Simulation summary

When the (10-1) CdZr4N6 surface [C2/m] is calculated with DFT-PBEsol, the ionization potential is 4.44 eV. We ran r²SCAN+U on the (100) LiFe2CrRh2O8 surface [P43212] and found that its ionization potential is 4.87 eV.